DFT results

[RPBE] fcc-Ir bicrystal with interstitial C at the asymmetric Σ27 (1 -4 1)/(-11 -4 5) interface, 35.4° misorientation, site ranked 2 of 148 from the most stable by a learned potential, 1.06 solute atoms per nm² (remark: not checked against measurements): segregation energy from its most stable site in bulk Ir (negative if bound) = -2.21 eV